DFT results

Q: What does r2SCAN+D3 give for amorphous Sb21Se79 (remark: a learned potential made the glass; the network and its density may be an artifact of the potential)?
A: The formation energy is -0.046 eV per atom.

Task: estimate the r2SCAN+rVV10 result for amorphous In<sub>10</sub>Se<sub>19</sub>S<sub>71</sub>.
Answer: formation energy -0.063 eV per atom

Q: What does r2SCAN+rVV10 give for amorphous As16Se53Te31?
A: The formation energy is 0.043 eV per atom.

Q: What does r2SCAN+rVV10 give for amorphous Sb24Te46Se30?
A: The formation energy is -0.023 eV per atom.